Computed values

crystal & symmetry & case & theory & remark & ⁴³Ca Fermi-contact hyperfine constant [MHz] & anisotropic ⁴³Ca hyperfine constant b (A∥ = a + 2b) [MHz] \\
\hline
sapphire (aluminum(III) oxide) & - & gallium–calcium defect pair (GaAl–CaAl), charge 0, spin 1/2, about C1 symmetry, nucleus: Ca with 6 O at 2.08 to 2.32 Å, part of the defect, 4.13 Å from the atom with the most spin & HSE06 hybrid DFT & the isotropic part lacks core polarization & -8.68 & -2.98 \\
wurtzite GaN & P63mc & Ca on Ga's site next to Fe on Ga's site, charge -1, spin 5/2, about Cs symmetry, nucleus: Ca with 4 N at 2.22 to 2.24 Å, part of the defect, 3.17 Å from the atom with the most spin & HSE06 hybrid DFT & the isotropic part lacks core polarization & -0.55 & -0.17 \\
m-zirconium(IV) oxide & - & hydrogen–calcium defect pair (H$_{\mathrm{i}}$–Ca$_{\mathrm{Zr}}$), charge 0, spin 1/2, about C1 symmetry, nucleus: Ca with 1 H at 2.21 Å and 7 O at 2.22 to 2.50 Å, part of the defect, 2.5 Å from the atom with the most spin & PBEsol on HSE06 geometries & this charge is never the stable one; the isotropic part lacks core polarization & 0.72 & -0.99 \\